Within DFT-r2SCAN, Al2 B1 O2 Sc1 [P3̄m1] is found to have a formation energy of -2.07 eV/atom.
Hg4 Pd2 Pr1 Tl3 [I4̄m2] was studied in DFT-PBEsol, where its formation energy equals -0.27 eV/atom.